1. HgZn2S2Te (P3m1): PBEsol energy of formation -0.44 eV per atom
2. Zr3Sb4 (I4/mmm): WC density of states within about 0.4 eV of the Fermi level 0.552 states/eV per atom
3. PdSnSe4, neutral Sn vacancy defect (Vac_Sn) in a sheet, 36 atoms per supercell, pure elements as reference: r2SCAN defect formation energy 3.92 eV
4. (110)-oriented Sc2FeAg surface (P4/mmm), 4.4 Å thick layer: rMS-RPBEl (remark: doubtful) density of states within about 0.2 eV of the Fermi level 1.387 states/eV per atom
5. MoOBr4 (I4), F replacing O (F_O), sublattice concentration 1/5: r2SCAN net spin moment of the cell 1 μB, largest spin moment on one atom 0.326 μB
6. HfZr2TiS8 (Pm), two-dimensional crystal, number of layers: 1: rVV10 electron affinity 5.71 eV
7. Sc2Te3 (scandium(III) telluride) (Immm), (010) slab, 11.5 Å thick layer: BEEF-vdW ionization potential 5.37 eV
8. La2WMoC3 (Cm): PET-OMAD-S (machine-learned potential) lowest optical phonon at the zone centre (negative if imaginary) 79.14 cm⁻¹